compound	symmetry	functional	remark	ΔE vs. Fmmm order [meV atom⁻¹]
tetragonal InGaSeTe	P4/mbm, tetragonal	PBEsol	doubtful: it includes the strain energy of another functional's geometry	-7.021